RPBE//r²SCAN+rVV10 predicts that the removal of one surface atom as AlI3(g) on I-covered RuAl(110) at a coverage of 4.0 I atoms/nm², starting from the clean surface (1.00 nm^2 surface supercell) (remark: not checked against measurements; an upper bound; r2SCAN+rVV10's magnetism here may be an artefact) has an energy of removal at the most favourable site found, using surface ligands where any are needed of 5.17 eV. transition-state theory on optB88-vdW//r²SCAN+rVV10 predicts that methoxo(methyl)bis(methylcyclopentadienyl)hafnium adsorbed on a full inhibitor layer of butanal (bound by butanal → C4H7O* + ½ H2; 4.0 per nm²) on clean tungsten (110) surface (simulation cell cross-section 1.48 nm²) (remark: not checked against measurements; with estimated vibrations) has an Arrhenius desorption activation energy of the intact molecule at 250 °C of 0.84 eV, a common logarithm of k$_{des}$ in s⁻¹ for the molecularly adsorbed species leaving intact at 150 °C of 8.8, a common logarithm of k$_{des}$ in s⁻¹ for the molecularly adsorbed species leaving intact at 250 °C of 10.7 and a common logarithm of k$_{des}$ in s⁻¹ for the molecularly adsorbed species leaving intact at 350 °C of 12.0. r²SCAN predicts that ZrO$_2$ (polar orthorhombic Pca2₁) doped with Y on 6.25% of the cation sublattice and charge-balanced by vacancies on 1.56% of O sites ((111) film, -2% biaxial strain, one Zr$_{30}$Y$_2$O$_{63}$ SQS) (remark: not checked against measurements) has an orientationally averaged static dielectric constant, clamped cell of 25.1, a clamped out-of-plane dielectric constant of the film (static) of 25.7, a mean high-frequency relative permittivity of 4.95, an ε$_{11}$^S (static, a = long axis) of 20.7, an ε$_{22}$(0), electronic plus ionic, at fixed strain of 25.7 and an ε$_{cc}$(0) at fixed strain, c being the polar axis of 28.9. harmonic transition-state theory on RPBE//rev-vdW-DF2 gives the reaction CCH2CHC* + O* → CCHCHC* + OH* on Ir(111) a common logarithm of the rate constant of the forward reaction in s⁻¹ per site, at 200 °C and unit coverages of -1.8, a common logarithm of the rate constant of the forward reaction in s⁻¹ per site, at 300 °C and unit coverages of 0.9, a common logarithm of the rate constant of the forward reaction in s⁻¹ per site, at 400 °C and unit coverages of 2.8 and a log10 of the reverse rate constant in s⁻¹ at 300 °C, per site at unit coverages of 2.1.